{"compound": "Cu", "space_group": "#225", "system": "pair of substitutional silicon (replacing copper) and interstitial boron atoms, supercell with 108 lattice sites", "method": "r²SCAN", "remark": "not checked against measurements; the lone B has another site of nearly the same energy; may not be converged with the k-mesh", "binding energy (of the most stable configuration found, positive if they attract) [eV]": 0.017}